With DFT (r2SCAN), we obtain for a (112̄0) slab of trigonal RbMgCrBr₆ in P312 (d_slab = 13.3 Å) a largest atomic spin magnetic moment of 2.970 Bohr magnetons.

Calculations on La2GeBr2 in C2/m with PBEsol+D3 yield a mean atomic volume of 31.3 Å^3/atom.